DFT results

| Crystal | Symmetry | Case | Theory | Remark | Result |
|---|---|---|---|---|---|
| alpha-Al2O3 | R-3c | Cr on the Al site, charge -1, spin 2, about C1 symmetry, nucleus: O with 3 Al at 1.80 to 1.92 Å and 1 Cr at 2.20 Å, 2.2 Å from the atom with the most spin | DD-PBE0 on HSE06 geometries | - | isotropic hyperfine interaction with the oxygen-17 nucleus -11.9 MHz; electron–nuclear dipolar coupling constant T for ¹⁷O (A∥ = A_iso + 2T) -1.55 MHz; quadrupolar coupling constant χ of oxygen-17 2.91 MHz; Voronoi atomic spin population ρ 0.054 electrons |
| tetragonal SrTiO3 | - | Mn on the Ti site, charge -1, spin 2, about C1 symmetry, nucleus: O with 1 Ti at 1.83 Å, 1 Mn at 2.09 Å and 4 Sr at 2.65 to 2.82 Å, 2.09 Å from the atom with the most spin, mean of 2 alike | PBEsol on HSE06 geometries | some of the distortion may be the host's own | isotropic hyperfine interaction with the oxygen-17 nucleus -16.5 MHz; electron–nuclear dipolar coupling constant T for ¹⁷O (A∥ = A_iso + 2T) -1.87 MHz; quadrupolar coupling constant χ of oxygen-17 -0.41 MHz; Voronoi atomic spin population ρ 0.072 electrons |
| monoclinic HfO2 | P21/c | Lu on the Hf site complexed with F on the O site, charge -1, spin 1/2, on the O site with 3 Hf at a mean 2.08 Å, about C1 symmetry, nucleus: O with 4 Hf at 2.12 to 2.29 Å, 2.13 Å from the atom with the most spin | DD-PBE0 on HSE06 geometries | - | isotropic hyperfine interaction with the oxygen-17 nucleus -4.14 MHz; electron–nuclear dipolar coupling constant T for ¹⁷O (A∥ = A_iso + 2T) -7.12 MHz; quadrupolar coupling constant χ of oxygen-17 0.37 MHz; Voronoi atomic spin population ρ 0.089 electrons |
| β-Ga2O3 | - | Zn on the Ga site complexed with Fe on the Ga site, charge 0, spin 2, on the Ga site with 4 O at a mean 1.84 Å and the Ga site with 6 O at a mean 2.00 Å, about C1 symmetry, nucleus: O with 3 Ga at 1.88 to 2.12 Å and 1 Fe at 1.99 Å, 1.99 Å from the atom with the most spin | r2SCAN on HSE06 geometries | in a test radical the isotropic part was over 25% off the all-electron value | isotropic hyperfine interaction with the oxygen-17 nucleus -9.57 MHz; electron–nuclear dipolar coupling constant T for ¹⁷O (A∥ = A_iso + 2T) -1.58 MHz |
| HfZrO4 | Pc | H at an interstitial site complexed with Al on the Hf site, polar orthorhombic phase, Hf and Zr in alternate (001) planes, charge -1, spin 1/2, about C1 symmetry, nucleus: O with 2 Hf at 2.03 to 2.16 Å and 1 Zr at 2.12 Å, 3.52 Å from the atom with the most spin | r2SCAN on HSE06 geometries | this charge is never the stable one; in a test radical the isotropic part was over 25% off the all-electron value | isotropic hyperfine interaction with the oxygen-17 nucleus -20.9 MHz; electron–nuclear dipolar coupling constant T for ¹⁷O (A∥ = A_iso + 2T) -3.20 MHz |
| hafnon (HfSiO4) | - | O vacancy complexed with a Si antisite on the Hf site, charge +1, spin 1/2, about Cs symmetry, nucleus: O with 1 Si at 1.63 Å and 2 Hf at 2.09 to 2.31 Å, 3.27 Å from the atom with the most spin, mean of 2 alike | DD-PBE0 on HSE06 geometries | this charge is never the stable one | isotropic hyperfine interaction with the oxygen-17 nucleus -3.84 MHz; electron–nuclear dipolar coupling constant T for ¹⁷O (A∥ = A_iso + 2T) -1.57 MHz; Voronoi atomic spin population ρ 0.018 electrons |
| cassiterite (SnO2) | - | Zn on the Sn site, charge +2, spin 2, about C2v symmetry, nucleus: O with 1 Zn at 2.08 Å and 2 Sn at 2.19 Å, 2.9 Å from the atom with the most spin, mean of 2 alike | DD-PBE0 on HSE06 geometries | a lower, rearranged state exists | isotropic hyperfine interaction with the oxygen-17 nucleus -12.9 MHz; electron–nuclear dipolar coupling constant T for ¹⁷O (A∥ = A_iso + 2T) -32.5 MHz; quadrupolar coupling constant χ of oxygen-17 -13.5 MHz; Voronoi atomic spin population ρ 0.905 electrons |
| low quartz (SiO2) | - | K at an interstitial site complexed with Ge on the Si site, charge 0, spin 1/2, about C1 symmetry, nucleus: O with 1 Si at 1.59 Å and 1 Ge at 1.84 Å, 1.84 Å from the atom with the most spin | PBEsol on HSE06 geometries | this charge is never the stable one | isotropic hyperfine interaction with the oxygen-17 nucleus -126 MHz; electron–nuclear dipolar coupling constant T for ¹⁷O (A∥ = A_iso + 2T) -27.0 MHz; quadrupolar coupling constant χ of oxygen-17 -4.13 MHz; Voronoi atomic spin population ρ 0.172 electrons |
| zircon (ZrSiO4) | - | O vacancy, charge +1, spin 1/2, about Cs symmetry, nucleus: O with 1 Si at 1.63 Å and 2 Zr at 2.16 to 2.23 Å, 3.51 Å from the atom with the most spin, mean of 2 alike | hybrid DFT (HSE06) | this charge is never the stable one | isotropic hyperfine interaction with the oxygen-17 nucleus -5.09 MHz; electron–nuclear dipolar coupling constant T for ¹⁷O (A∥ = A_iso + 2T) -2.38 MHz; quadrupolar coupling constant χ of oxygen-17 -2.45 MHz; EFG asymmetry (V_xx − V_yy)/V_zz 0.72; Voronoi atomic spin population ρ 0.025 electrons; spin-up minus spin-down s occupation in the atom's PAW sphere 0.001 electrons |
| baddeleyite (ZrO2) | - | Sr on the Zr site complexed with F on the O site, charge 0, spin 1/2, on the O site with 3 Zr at a mean 2.09 Å, about C1 symmetry, nucleus: O with 1 O at 2.09 Å and 4 Zr at 2.21 to 2.44 Å, 2.09 Å from the atom with the most spin | r2SCAN on HSE06 geometries | this charge is never the stable one; in a test radical the isotropic part was over 25% off the all-electron value | isotropic hyperfine interaction with the oxygen-17 nucleus -96.1 MHz; electron–nuclear dipolar coupling constant T for ¹⁷O (A∥ = A_iso + 2T) -66.1 MHz |
| cubic Y2O3 | Ia-3 | Ge on Y's site next to N on O's site, charge +1, spin 1/2, on the Y site with 6 O at a mean 2.28 Å, about C1 symmetry, nucleus: O with 4 Y at 2.25 to 2.32 Å, 3.12 Å from the atom with the most spin | PBEsol on HSE06 geometries | - | isotropic hyperfine interaction with the oxygen-17 nucleus -1.40 MHz; electron–nuclear dipolar coupling constant T for ¹⁷O (A∥ = A_iso + 2T) -2.35 MHz; quadrupolar coupling constant χ of oxygen-17 -0.93 MHz; Voronoi atomic spin population ρ 0.014 electrons |
| MgO | - | N on the O site complexed with Al on the Mg site, charge +1, spin 1/2, about C2v symmetry, nucleus: O with 6 Mg at 2.08 to 2.11 Å, 3.01 Å from the atom with the most spin, mean of 2 alike | PBEsol on HSE06 geometries | - | isotropic hyperfine interaction with the oxygen-17 nucleus 1.44 MHz; electron–nuclear dipolar coupling constant T for ¹⁷O (A∥ = A_iso + 2T) -0.12 MHz; quadrupolar coupling constant χ of oxygen-17 0.42 MHz; Voronoi atomic spin population ρ -0.002 electrons |
| anatase TiO2 | I41/amd | Ni on the Ti site, charge +1, spin 1/2, about Cs symmetry, nucleus: O with 3 Ti at 1.92 to 2.00 Å, 2.74 Å from the atom with the most spin, mean of 2 alike | DD-PBE0 on HSE06 geometries | a lower, rearranged state exists | isotropic hyperfine interaction with the oxygen-17 nucleus -6.88 MHz; electron–nuclear dipolar coupling constant T for ¹⁷O (A∥ = A_iso + 2T) -6.17 MHz; quadrupolar coupling constant χ of oxygen-17 -1.13 MHz; Voronoi atomic spin population ρ 0.035 electrons |
| wurtzite ZnO | P63mc | Ag on Zn's site next to a vacancy of Zn, charge +1, spin 1, about C1 symmetry, nucleus: O with 3 Zn at 1.96 to 2.00 Å and 1 Ag at 2.25 Å, 6.22 Å from the atom with the most spin | r2SCAN on HSE06 geometries | the ground state is unsure; in a test radical the isotropic part was over 25% off the all-electron value | isotropic hyperfine interaction with the oxygen-17 nucleus 1.55 MHz; electron–nuclear dipolar coupling constant T for ¹⁷O (A∥ = A_iso + 2T) 1.18 MHz |
| hexagonal La2O3 | P-3m1 | Ni on La's site, charge 0, spin 3/2, about C3v symmetry, nucleus: O with 1 Ni at 1.86 Å and 3 La at 2.53 to 2.59 Å, 1.86 Å from the atom with the most spin, mean of 3 alike | DD-PBE0 on HSE06 geometries | - | isotropic hyperfine interaction with the oxygen-17 nucleus -15.4 MHz; electron–nuclear dipolar coupling constant T for ¹⁷O (A∥ = A_iso + 2T) 5.93 MHz; quadrupolar coupling constant χ of oxygen-17 -3.71 MHz; Voronoi atomic spin population ρ 0.242 electrons |
| alpha-quartz GeO2 | P3121 | O vacancy complexed with Al on the Ge site, charge 0, spin 1/2, about C1 symmetry, nucleus: O with 2 Ge at 1.74 to 1.78 Å, 1.78 Å from the atom with the most spin | PBEsol on HSE06 geometries | - | isotropic hyperfine interaction with the oxygen-17 nucleus -23.4 MHz; electron–nuclear dipolar coupling constant T for ¹⁷O (A∥ = A_iso + 2T) -22.2 MHz; Voronoi atomic spin population ρ 0.132 electrons |